Pb2ZrTiO6 [Amm2], neutral oxygen vacancy (V_O) (next to 2 Ti), periodic cell with 30 atoms; WC; calculated widest gap near the Fermi level 1.172 eV; calculated gap between filled and empty levels 0.709 eV
InAl3Ga2N6 [Cm], indium-site lead (Pb_In), 1 of 4 replaced; optB88-vdW (remark: doubtful: the moment doesn't fit the electron count, so bands are partly filled on this k-mesh); calculated widest gap near the Fermi level 1.353 eV; calculated gap between filled and empty levels 0.000 eV
Sr2ZrTiO6 [I4/m], strontium-site lanthanum (La_Sr), 1 of 6 replaced; PBEsol; calculated widest gap near the Fermi level 2.990 eV; calculated gap between filled and empty levels 0.000 eV
K3Cl2Br [P-6m2]; LAK; calculated widest gap near the Fermi level 4.719 eV; calculated gap between filled and empty levels 4.719 eV
Na3VO4 [I-42m], vanadium-site molybdenum (Mo_V), 1 of 4 replaced; vdW-DF-cx; calculated widest gap near the Fermi level 3.335 eV; calculated gap between filled and empty levels 0.362 eV
beta-Si3N4 [P63/m], neutral native nitrogen interstitial (N_i), periodic cell with 28 atoms; SCAN; calculated widest gap near the Fermi level 2.925 eV; calculated gap between filled and empty levels 1.365 eV; vs measured: undoped Si3N4 (amorphous): band gap = 5.0 eV (approximate value)
cinnabar HgTe, mercury-site zinc (Zn_Hg), 1 of 12 replaced; PBE; calculated widest gap near the Fermi level 0.607 eV; calculated gap between filled and empty levels 0.607 eV; vs measured: undoped HgTe (zincblende, F-43m): band gap = 0.0 eV (298 K, zero-gap, direct)
Mg2Cd2ZnHgTe6 [C2]; r2SCAN; calculated widest gap near the Fermi level 1.364 eV; calculated gap between filled and empty levels 1.364 eV
argutite (GeO2), germanium-site gallium (Ga_Ge), 1 of 8 replaced; PBEsol; calculated widest gap near the Fermi level 1.755 eV; calculated gap between filled and empty levels 0.000 eV; vs measured: undoped GeO2 (rutile, P42/mnm): band gap = 4.6 eV
ordered Si0.5Ge2.5N4 [Pm], neutral germanium vacancy (V_Ge) (site 4 of 5), periodic cell with 42 atoms; r2SCAN+D3(BJ); calculated widest gap near the Fermi level 1.400 eV; calculated gap between filled and empty levels 0.513 eV
cubic antiperovskite Na3OCl, neutral interstitial lithium (Li_i), periodic cell with 35 atoms; BLYP; calculated widest gap near the Fermi level 2.356 eV; calculated gap between filled and empty levels 0.000 eV
HfSiC2 [P63mc], neutral antisite silicon on the carbon sublattice (Si_C) (next to 1 Hf and 3 Si), periodic cell with 32 atoms; PBE; calculated widest gap near the Fermi level 0.660 eV; calculated gap between filled and empty levels 0.660 eV